Simulation summary

Within PBE, CoPt<sub>3</sub>Ge<sub>4</sub> [Pm] (+0.75% biaxial strain in the (001) plane) is found to have a maximum first-shell bond length around germanium of 2.927 Å and an ε<sub>⊥</sub> (normal to the (001) plane) of -0.780 %.
Ru<sub>2</sub>GeSi [P2<sub>1</sub>] (+4.5% uniaxial strain along [100]) was studied in PBEsol, where its maximum first-shell bond length around germanium equals 3.030 Å and its mean transverse strain ε<sub>trans</sub> equals -1.513 %.
ZrTiGe<sub>2</sub> [Pmma] (+4.5% shear strain between [010] and [001]) was studied in PBEsol (remark: doubtful), where its maximum first-shell bond length around germanium equals 3.099 Å.
Within r2SCAN, Ni<sub>8</sub>Ge<sub>3</sub>Si [Pmm2] (-1.5% uniaxial strain along [010]) is found to have a maximum first-shell bond length around germanium of 2.627 Å and a mean transverse strain ε<sub>trans</sub> of 0.331 %.
Within r2SCAN, RuGe2 [Cmce] (+1% biaxial strain in the (001) plane) is found to have a maximum first-shell bond length around germanium of 3.091 Å and an ε<sub>⊥</sub> (normal to the (001) plane) of -1.363 %.
Within PBE, ZnGePAs [I2<sub>1</sub>2<sub>1</sub>2<sub>1</sub>] (+2% uniaxial strain along [010]) is found to have a maximum first-shell bond length around germanium of 2.466 Å and a mean transverse strain ε<sub>trans</sub> of -0.592 %.
Within PBEsol, Si<sub>4</sub>CGe<sub>3</sub> [Amm2] (-1.5% uniaxial strain along [100]) is found to have a maximum first-shell bond length around germanium of 2.446 Å.
GeSiO<sub>4</sub> [C222<sub>1</sub>] (+2% uniaxial strain along [001]) was studied in PBEsol, where its maximum first-shell bond length around germanium equals 1.761 Å and its mean transverse strain ε<sub>trans</sub> equals -0.139 %.
Within r2SCAN, Ti<sub>2</sub>SiGe<sub>3</sub> [C2] (+0.5% uniaxial strain along [001]) is found to have a maximum first-shell bond length around germanium of 2.877 Å and a mean transverse strain ε<sub>trans</sub> of -0.116 %.
Y<sub>2</sub>GeSiO<sub>7</sub> [Cm] (+1.5% uniaxial strain along [001]) was studied in r2SCAN, where its maximum first-shell bond length around germanium equals 1.754 Å and its mean transverse strain ε<sub>trans</sub> equals -0.502 %.
GeSc<sub>2</sub>SeTe<sub>3</sub> [Imm2] (-0.75% uniaxial strain along [001]) was studied in PBEsol, where its maximum first-shell bond length around germanium equals 3.070 Å and its mean transverse strain ε<sub>trans</sub> equals 0.084 %.
Within PBE, GeSi<sub>5</sub>N<sub>8</sub> [Pm] (+2% uniaxial strain along [010]) is found to have a maximum first-shell bond length around germanium of 1.848 Å and a mean transverse strain ε<sub>trans</sub> of -0.366 %.